Task: estimate the r2SCAN+U result for orthorhombic MgFeO2 in Pmmn, no. 59.
Answer: shear modulus μ 72 GPa and tensile modulus 190 GPa

Q: What does r2SCAN give for NiPt in Pm?
A: The shear modulus μ is 86 GPa and the tensile modulus is 228 GPa.

Q: What does r2SCAN give for monoclinic Fe24PoS47 in Pm, no. 6?
A: The enthalpy of formation is -0.5 eV per atom.

Q: What does r2SCAN give for cubic Sr4AlTi3O12 in Im-3m, no. 229?
A: The shear modulus μ is 115 GPa and the tensile modulus is 285 GPa.

Task: estimate the r2SCAN result for the (10-10) surface of V4Mo3Tc in R-3m.
Answer: work function Φ 4.0 eV

Q: What does HSE06 give for monoclinic Hf3AsN3 in C2/m, no. 12?
A: The calculated smallest valence-to-conduction band separation at the same k-point is 1.50 eV.

Task: estimate the r2SCAN result for the (100) surface of Ba6Ti3Te2O18 in Immm.
Answer: surface energy σ 0.8 J/m^2

Q: What does r2SCAN give for cubic Sr8Al12AsO24I in P-43m, no. 215?
A: The enthalpy of formation is -3.2 eV per atom.

Task: estimate the r2SCAN+U result for triclinic NaBa8Cu3(AsO4)7(SO4) in P1, no. 1.
Answer: bulk modulus 55 GPa

Q: What does BEEF-vdW, on RPBE's structures give for the (0001) surface of Ni8Rh4GeSb8Te7 in P3m1 (slab: large)?
A: The adsorption energy ΔE_C calculated with the BEEF-vdW functional is 3.88 eV, the adsorption energy ΔE_ads of CH3 calculated with the BEEF-vdW functional is 0.23 eV and the BEEF-vdW adsorption energy difference E_ads(C) − E_ads(CH3) is 3.66 eV.

Task: estimate the r2SCAN result for monoclinic Ba2Sr4C9 in C2/m, no. 12.
Answer: calculated bandgap 0.6 eV

Task: estimate the r2SCAN, against HSE06's band edges result for a Ga_Ge center in orthorhombic BaGeN2 in Cmce, no. 64.
Answer: acceptor transition level relative to the valence band maximum 0.56 eV and deepest defect energy level (above the VBM or below the CBM, whichever is closer) 0.56 eV